Calculated properties

According to DFT (r2SCAN), CoNi₂Cu (R3̄m, no. 166) has an average volume of cobalt atoms by Bader partitioning of 10.4 Å³, an average volume of nickel atoms by Bader partitioning of 10.9 Å³ and an average volume of copper atoms by Bader partitioning of 10.9 Å³.
At the r2SCAN+U level, monoclinic ErNiO₃ shows an average volume of erbium atoms by Bader partitioning of 11.9 Å³, an average volume of nickel atoms by Bader partitioning of 7.3 Å³ and an average volume of oxygen atoms by Bader partitioning of 10.9 Å³.
According to DFT (r2SCAN), NiRh2Pd2 (P-3m1) has an average volume of nickel atoms by Bader partitioning of 11.3 Å³, an average volume of rhodium atoms by Bader partitioning of 14.2 Å³ and an average volume of palladium atoms by Bader partitioning of 14.8 Å³.
According to r2SCAN+rVV10, Gd6FeBi2 (P-62m) has an average volume of gadolinium atoms by Bader partitioning of 23.7 Å³, an average volume of iron atoms by Bader partitioning of 32.1 Å³ and an average volume of bismuth atoms by Bader partitioning of 41.3 Å³.
According to DFT (r2SCAN), Zr₄FeSi (P4/mcc, no. 124) has an average volume of zirconium atoms by Bader partitioning of 18.5 Å³, an average volume of iron atoms by Bader partitioning of 20.0 Å³ and an average volume of silicon atoms by Bader partitioning of 21.8 Å³.
According to DFT (r2SCAN), MgVTeO₆ (P3̄1c, no. 163) has an average volume of magnesium atoms by Bader partitioning of 5.1 Å³, an average volume of vanadium atoms by Bader partitioning of 6.8 Å³, an average volume of tellurium atoms by Bader partitioning of 8.5 Å³ and an average volume of oxygen atoms by Bader partitioning of 13.1 Å³.
According to r2SCAN+rVV10, RbCdBr3 (Pnma) has an average volume of rubidium atoms by Bader partitioning of 27.2 Å³, an average volume of cadmium atoms by Bader partitioning of 17.2 Å³ and an average volume of bromine atoms by Bader partitioning of 36.4 Å³.
According to DFT (r2SCAN), RhIr2Zn5 (I4/mmm) has an average volume of rhodium atoms by Bader partitioning of 16.4 Å³, an average volume of iridium atoms by Bader partitioning of 18.6 Å³ and an average volume of zinc atoms by Bader partitioning of 10.8 Å³.
According to DFT (r2SCAN), U3TiGe5 (P63/mcm) has an average volume of uranium atoms by Bader partitioning of 20.9 Å³, an average volume of titanium atoms by Bader partitioning of 10.9 Å³ and an average volume of germanium atoms by Bader partitioning of 21.8 Å³.
At the DFT (r2SCAN) level, PuSi (Pnma, no. 62) shows an average volume of plutonium atoms by Bader partitioning of 23.3 Å³ and an average volume of silicon atoms by Bader partitioning of 21.5 Å³.
At the DFT (r2SCAN) level, HfCo4Ir (F-43m) shows an average volume of hafnium atoms by Bader partitioning of 12.1 Å³, an average volume of cobalt atoms by Bader partitioning of 11.2 Å³ and an average volume of iridium atoms by Bader partitioning of 19.5 Å³.
At the DFT (r2SCAN) level, Ba₂MgPd₄Ge₃ (P4̄m2, no. 115) shows an average volume of barium atoms by Bader partitioning of 24.9 Å³, an average volume of magnesium atoms by Bader partitioning of 7.2 Å³, an average volume of palladium atoms by Bader partitioning of 23.9 Å³ and an average volume of germanium atoms by Bader partitioning of 20.4 Å³.
At the r2SCAN+rVV10 level, MgAu4Bi5 (C2/m) shows an average volume of magnesium atoms by Bader partitioning of 6.3 Å³, an average volume of gold atoms by Bader partitioning of 26.7 Å³ and an average volume of bismuth atoms by Bader partitioning of 30.2 Å³.
At the DFT (r2SCAN) level, ScZrPd14 (P4/mmm) shows an average volume of scandium atoms by Bader partitioning of 9.7 Å³, an average volume of zirconium atoms by Bader partitioning of 12.1 Å³ and an average volume of palladium atoms by Bader partitioning of 16.1 Å³.
At the DFT (r2SCAN) level, CaAg₆Al₆ (Immm, no. 71) shows an average volume of calcium atoms by Bader partitioning of 13.6 Å³, an average volume of silver atoms by Bader partitioning of 22.6 Å³ and an average volume of aluminum atoms by Bader partitioning of 13.2 Å³.
At the DFT (r2SCAN) level, BaSbTeO₆ (P312, no. 149) shows an average volume of barium atoms by Bader partitioning of 26.5 Å³, an average volume of antimony atoms by Bader partitioning of 9.4 Å³, an average volume of tellurium atoms by Bader partitioning of 11.7 Å³ and an average volume of oxygen atoms by Bader partitioning of 16.7 Å³.
At the DFT (r2SCAN) level, Pd₂Si (R3̄m, no. 166) shows an average volume of palladium atoms by Bader partitioning of 16.7 Å³ and an average volume of silicon atoms by Bader partitioning of 11.0 Å³.
At the DFT (r2SCAN) level, Mn₂Fe(CN)₆ (P3̄1m, no. 162) shows an average volume of manganese atoms by Bader partitioning of 10.4 Å³, an average volume of iron atoms by Bader partitioning of 7.8 Å³, an average volume of carbon atoms by Bader partitioning of 10.1 Å³ and an average volume of nitrogen atoms by Bader partitioning of 17.9 Å³.
According to r2SCAN+rVV10, defect chalcopyrite HgIn₂Te₄ has an average volume of mercury atoms by Bader partitioning of 29.4 Å³, an average volume of indium atoms by Bader partitioning of 24.6 Å³ and an average volume of tellurium atoms by Bader partitioning of 41.8 Å³.
According to r2SCAN+rVV10, C15H10Br2ClHgN3O (P-1) has an average volume of mercury atoms by Bader partitioning of 24.8 Å³, an average volume of carbon atoms by Bader partitioning of 9.5 Å³, an average volume of oxygen atoms by Bader partitioning of 17.3 Å³, an average volume of nitrogen atoms by Bader partitioning of 14.2 Å³, an average volume of hydrogen atoms by Bader partitioning of 5.9 Å³ and an average volume of bromine atoms by Bader partitioning of 37.5 Å³.
According to DFT (r2SCAN), Bi₅Sn₂O₁₂ (C2/m, no. 12) has an average volume of bismuth atoms by Bader partitioning of 18.2 Å³, an average volume of tin atoms by Bader partitioning of 10.0 Å³ and an average volume of oxygen atoms by Bader partitioning of 14.5 Å³.
According to DFT (r2SCAN), Hf₂Co₃Ir (R3̄m, no. 166) has an average volume of hafnium atoms by Bader partitioning of 13.5 Å³, an average volume of cobalt atoms by Bader partitioning of 13.0 Å³ and an average volume of iridium atoms by Bader partitioning of 21.6 Å³.
According to r2SCAN+rVV10, C₆H₁₀O₃ (P1̄, no. 2) has an average volume of carbon atoms by Bader partitioning of 8.6 Å³, an average volume of hydrogen atoms by Bader partitioning of 5.0 Å³ and an average volume of oxygen atoms by Bader partitioning of 16.9 Å³.
According to r2SCAN+rVV10, Li₂ThSb₂ (P3̄m1, no. 164) has an average volume of lithium atoms by Bader partitioning of 4.1 Å³, an average volume of thorium atoms by Bader partitioning of 25.1 Å³ and an average volume of antimony atoms by Bader partitioning of 50.3 Å³.